Simulation summary

PBE0-D3(BJ)//ωB97X-D3(BJ) run on reactant complex of the gas-phase addition Mo((CH3)3CN)2Cl2 + CH3OH → Mo((CH3)3CNH)((CH3)3CN)(CH3O)Cl2, singlet state (remark: not checked against measurements) finished: enthalpy at 298 K with respect to the infinitely separated reactants = -44.4 kJ/mol
r2SCAN-D4//ωB97X-D3(BJ) run on reactant complex of the gas-phase abstraction Rh(EtCp)(cod) + H → Rh(cyclo[CH2CH2CHCHCH2CHCHCH])(EtCp) + H2, doublet; cod: 1,5-cyclooctadiene (remark: not checked against measurements) finished: enthalpy at 298 K with respect to the infinitely separated reactants = -1.3 kJ/mol
ωB97M-V//ωB97X-D3(BJ) run on product-side complex on the gas-phase ligand-exchange pathway from TiH3F + SiH4 to TiH4 + SiH3F, singlet state (remark: not checked against measurements) finished: enthalpy at 298 K with respect to the infinitely separated reactants = 60.0 kJ/mol
ωB97M-V//ωB97X-D3(BJ) run on intermediate of the gas-phase ligand exchange Al(C2H5)2(CH3) + Al(CH3)3 → Al(C2H5)(CH3)2 + Al(C2H5)(CH3)2, S = 0, new bonds formed and old bonds not yet broken (remark: not checked against measurements) finished: enthalpy at 298 K with respect to the infinitely separated reactants = -88.8 kJ/mol